Computed values

| Crystal | Symmetry | Case | Theory | Remark | Result |
|---|---|---|---|---|---|
| tetragonal Cu₄Ca₄SbAs₃ | I4mm, no. 107 | - | r²SCAN | - | volume per atom 20.3 Å^3/atom |
| rhombohedral BiAlScLiO₆ | R3, no. 146 | -1.5% [11̄00] uniaxial strain | DD-r²SCANH | - | computed direct band gap 3.555 eV |
| monoclinic In₂AgSb | Cm, no. 8 | - | BEEF-vdW | - | formation enthalpy 0.09 eV/atom |
| atokite (SnPd₃) | - | +1% biaxial strain parallel to (110) | r²SCAN | - | mass per unit volume 11.23 g/cm3; mean NN distance 2.804 Å; shortest Pd–neighbor distance in the first coordination shell 2.804 Å; longest Pd bond length in the first coordination shell 2.857 Å; out-of-plane strain ε⊥ for the (110) orientation -0.875 % |
| PdNi2Sn | P4/mmm | - | AM05 | - | formation enthalpy -0.24 eV/atom |
| cubic AlZnPtRu | F4̄3m, no. 216 | - | GGA-PBEsol | - | volume per atom 13.5 Å^3/atom |
| tetragonal ZnBeSe₂ | P4̄m2, no. 115 | - | r²SCAN | - | mass per unit volume 4.850 g/cm3; mean NN distance 2.309 Å; a-axis length 3.815 Å; c 5.465 Å; smallest separation between any zinc atom and another atom 2.429 Å |
| rhombohedral AgScSe₂ | R3m, no. 160 | -1.5% [0001] uniaxial strain | LDA (VWN) | - | computed direct band gap 1.385 eV |
| Ga4PAs2Sb | I-42m | - | GGA-PBEsol | - | direction-averaged hole mass mh (harmonic mean) 0.086 m_0; G_VRH 41.78 GPa; VRH-averaged elastic modulus E 103.9 GPa; elastic stiffness c11 106.8 GPa; elastic stiffness c12 47.45 GPa |
| Cs2ZnF4 | I4/mmm | - | HSE06 | - | computed bandgap 6.84 eV |
| tetragonal Ru₃Ta₂La | P4/mmm, no. 123 | - | PET-OMAD-S (machine-learned potential) | without LO-TO splitting | highest phonon wavenumber at q = 0 (without LO–TO splitting) 219 cm-1 |
| rhombohedral AlIn₃O₆ | R3̄, no. 148 | - | HSE06 | - | formation enthalpy -1.99 eV/atom |